Computed values

ordered Hf0.5Zr0.5O2 (space group Pc), V_O–H_i center, polar o-phase, alternating Hf/Zr (001) layers, q = -2, 3-coordinate O site, defect point group C1 / HSE06 at r2SCAN's lattice / bond length H-Zr (the shortest at the defect): 1.993 Å
monoclinic zirconia, Cl_O–H_i center, charge state 0, 3-fold coordinated O site, C1 symmetry / RPBE at r2SCAN's lattice / bond length H-Zr (the shortest at the defect, 72-site cell, one k-point): 1.956 Å